Simulation summary

Task: estimate the r²SCAN result for NbRh5Si (P4/mmm).
Answer: lattice constant a 3.921 Å and lattice constant c 6.586 Å

Task: estimate the PET-OMat-S (machine-learned potential) result for CoPd3Se6 (R-3).
Answer: bulk modulus 37 GPa

Q: What does AM05 give for a neutral Te vacancy (site 1 of 2) in Pb8S3SeTe4 (R-3m) (32-atom cell, from the pure elements) (remark: doubtful: it includes the strain energy of another functional's geometry)?
A: The formation energy is 2.12 eV.

Q: What does HSEsol give for ordered Ba0.5Sr1.5GeAs2 (P2_1) (remark: doubtful: it includes the strain energy of another functional's geometry)?
A: The energy of mixing from Ba2GeAs2 and Sr2GeAs2 in the P21/c structure is 4.414 meV/atom.

Task: estimate the BEEF-vdW result for the (0 1 0) facet of Li2NbO3 (C2/m) (film 8.8 angstroms in thickness) (remark: doubtful: it includes the strain energy of another functional's geometry).
Answer: surface energy 1.52 J/m²

Q: What does GGA-PBEsol give for CaLa2ZrO6 (R-3) (remark: doubtful)?
A: The electron effective mass is 2.81 electron masses.

Q: What does r²SCAN give for Ca2HfPt4Ga3 (P-4m2)?
A: The density of states within about 0.4 eV of the Fermi level is 0.488 states/eV per atom.

Q: What does r²SCAN give for N_{Se} in Ni3In2Se2 (R-3m) (substitution level 1/8)?
A: The density of states within about 0.4 eV of the Fermi level is 0.448 states/eV per atom.

Q: What does r2SCAN+rVV10 give for a sheet of ordered Sb2Se1.5Te1.5 (Cm) (1-layer) (remark: doubtful)?
A: The ionization energy is 5.29 eV.

Q: What does GAM give for a sheet of Ge3S2I2 (C2/m) (2-layer) (remark: doubtful)?
A: The hole mass (harmonic mean over directions) is 0.195 m_e.

Task: estimate the HSEsol result for the (11-20) surface of Nb2W3Mo4 (P-3m1) (4.5 Å film) (remark: doubtful: it includes the strain energy of another functional's geometry).
Answer: surface energy 3.37 J/m²

Q: What does SevenNet-0+D3(BJ) (machine-learned potential) give for N_{O} (site 2 of 3) in RbSO2H (C2/m) (substitution level 1/16)?
A: The substitution energy is 4.56 eV.

Task: estimate the GGA-PBEsol result for the (1 1 0) facet of Pt2Ni3Al5 (P2/m) (film 10.9 angstroms in thickness).
Answer: density of states within about 0.2 eV of the Fermi level 0.449 states/eV per atom

Q: What does r2SCAN+SOC give for a neutral Ta vacancy (next to 1 Al, 6 Ta and 7 W) in Ta6W5Al (C2/m) (24-atom cell, from the pure elements) (remark: doubtful: it includes the strain energy of another functional's geometry)?
A: The formation energy is 4.88 eV.

Q: What does PBEsol+D3(BJ) give for the (1 0 0) facet of BaSiTe3 (P-1) (film 16.9 angstroms in thickness)?
A: The electron affinity is 3.50 eV.

Task: estimate the MS1 result for a (100) film of Pt4Ni4Ga (approximately 8 Å thick, indexed in the ordered unit cell, with Au on the outermost Ni sites).
Answer: work function 5.13 eV

Q: What does TM give for the (0 0 1) facet of BaPdIn (P2_13) (film 10.7 angstroms in thickness)?
A: The work function is 3.19 eV.

Task: estimate the optPBE-vdW result for Rb at the K position in K2AuBr4 (P4/mmm) (1 in 8) (remark: doubtful: it includes the strain energy of another functional's geometry).
Answer: substitution energy -0.03 eV

Task: estimate the r²SCAN result for Pt_{Al}× in SrPtAl2Si (I4mm) (25-atom host supercell).
Answer: mean outward shift of the defect site's first shell of neighbours -0.022 Å and largest shift of a host atom 0.151 Å

Task: estimate the GGA-PBEsol result for the (100) surface of UMn4P2 (P42/mnm) (7.0 Å film) (remark: doubtful).
Answer: mean distance to the nearest neighbour 2.344 Å, distance between the film's outermost nuclei 6.389 Å and shortest distance between two atoms 2.249 Å

Task: estimate the GGA-PBEsol result for the (1 1 0) facet of B2 ErZn (film 7.4 angstroms in thickness).
Answer: work function 3.32 eV

Task: estimate the GGA-PBEsol result for Ag_{Si} (site 2 of 3) in orthorhombic BaSi2 (substitution level 1/16) (remark: doubtful).
Answer: net spin moment of the cell 0.274 μB and largest spin moment on one atom 0.026 μB

Task: estimate the PET-OMat-S+D3(BJ) (machine-learned potential) result for Vac_{W}× in WSSe (Pnnm) (supercell size: 24 atoms, reference: pure elements).
Answer: formation energy 5.24 eV

Task: estimate the HSE06 result for Ti2ZrMoTe8 (P2/m) (remark: not the ground state).
Answer: magnetic moment 0.21 μB per atom

Q: What does MACE-MPA-0 (machine-learned potential) give for Pb_{Ge} (site 1 of 2) in Pd2Ge (P31m) (substitution level 1/9)?
A: The substitution energy is 1.78 eV.

Task: estimate the GGA-PBEsol result for SrSnO3 (Imma).
Answer: formation energy -2.29 eV per atom

Task: estimate the HSE06 result for Sb_{Se} (site 7 of 7) in ordered Cd0.5Zn0.5Se0.875Te0.125 (P3m1) (Sb doping level: 4.76%).
Answer: calculated widest gap near the Fermi level 0.725 eV, calculated gap between filled and empty levels 0.000 eV and largest spin moment on one atom 0.151 μB

Q: What does HISS give for the (11-20) facet of Ba4N2HBr (R-3m) (film 6.0 angstroms in thickness) (remark: doubtful: it includes the strain energy of another functional's geometry)?
A: The surface energy is 0.58 J/m².

Q: What does GGA-PBEsol give for HfNi4 (I4/m)?
A: The density of states within about 0.4 eV of the Fermi level is 1.123 states/eV per atom, the shear modulus (Hill average) is 57.96 GPa, the Young's modulus (Hill average) is 158.6 GPa, the elastic constant C11 is 276.6 GPa, the elastic constant C12 is 144.2 GPa and the elastic constant C13 is 177.5 GPa.

Q: What does r²SCAN give for Pd substituting for Au (next to 8 Au and 4 Cu) in Au4Cu (I4/mmm) (1 in 20)?
A: The substitution energy is -0.38 eV.

Task: estimate the MACE-MPA-0 (machine-learned potential) result for the (11-20) facet of Ni2In2Bi (P3m1) (film 6.6 angstroms in thickness).
Answer: surface energy 0.68 J/m²

Q: What does GGA-PBEsol give for RhCo2Pt (I-4m2) (remark: without LO-TO splitting)?
A: The highest zone-center phonon is 225 cm⁻¹.